Simulation summary

Task: estimate the HSE06 on r²SCAN geometries result for an In atom (neighbours O at 2.04, 2.17, 2.18, 2.25, 2.32 and 2.56 Å; nearest metal Zn at 3.12 Å; 5.46 Å from the defect) at an O vacancy (charge +1; the missing O was bonded to 1 Ga and 2 Zn; nearest metals Ga at 1.7 Å, Zn at 2.1 Å, Zn at 2.4 Å, Ga at 3.2 Å and Ga at 3.4 Å) in InGaZnO4 (amorphous) (remark: not checked against measurements; a learned potential made the glass; it may ionize in a larger cell; this method's Ga and In couplings were 30 to 70% too small in two measured radicals; the isotropic part lacks core polarization; this form is never the stable one in HSE06).
Answer: a_iso(¹¹⁵In) 65.2 MHz, ¹¹⁵In A-tensor principal value (smallest by absolute value) 63.8 MHz, middle eigenvalue of the In-115 hyperfine matrix (ordered by magnitude) 63.9 MHz and principal hyperfine parameter A_ii of ¹¹⁵In (largest in magnitude) 67.9 MHz

Q: What does r²SCAN+rVV10 give for the etch step (*O)3Si(CH3) + HCl(g) → (*O)2SiCl(CH3) + *OH (HCl breaking the Si-O back bond) on α-cristobalite SiO2(101) at a single-silanol coverage of 4.9 groups/nm² (cell area 1.63 nm²) (remark: charges from the smooth valence density)?
A: The Bader effective charge of the reacting O atom at the reaction's saddle point is -1.54 e, the Bader effective charge of the reacting Si atom at the reaction's saddle point is 3.02 e, the Bader effective charge of the reacting Cl atom at the reaction's saddle point is -0.71 e and the Bader effective charge of the reacting H atom at the reaction's saddle point is 0.68 e.